DFT results

| Compound | Space group | Case | Functional | Remark | Result |
|---|---|---|---|---|---|
| orthorhombic NbW2CoAl2 | Pmma, no. 51 | - | PBEsol | - | mean atomic volume 15 Å³/atom |
| monoclinic CH3F | P21/c, no. 14 | - | r2SCAN+D3(BJ) | - | CBM effective mass 1.04 m_e |
| orthorhombic ZrCoSi | Pnma, no. 62 | - | HSE06 | - | mean density of states in a window of roughly ±0.4 eV centred on E_F 0.462 states/eV per atom |
| Ni3Co4Al | P4/mmm | - | LDA (VWN) | - | mean density of states in a window of roughly ±0.2 eV centred on E_F 1.221 states/eV per atom; spin polarization ratio near the Fermi energy -64.46 %; largest single-site spin moment (m_max) 1.536 μ_B |
| tetragonal In2CS | I-42d, no. 122 | uniaxial ε_[110] = +4.5%, ε_⊥ = 0 | HSE06 | - | calculated bandgap energy 1.2 eV |
| orthorhombic TiRuSi | Pnma, no. 62 | [010] axis strained uniaxially by -2% | HSE12s | doubtful: the average over energy may be far from the value at the Fermi level itself, and can even change the other way | mean density of states in a window of roughly ±0.4 eV centred on E_F 0.180 states/eV per atom |
| monoclinic TiTa3SSe7 | Pm, no. 6 | - | r2SCAN | - | mean density of states in a window of roughly ±0.4 eV centred on E_F 0.597 states/eV per atom |
| orthorhombic Mo2ReSnS8 | Pmm2, no. 25 | 0% unlike-species pairs, Pmm2 ordering | r2SCAN | doubtful: it includes the strain energy of another functional's geometry | energy per atom referenced to the Pmm2-ordered phase with 57% unlike pairs -79.42 meV atom⁻¹ |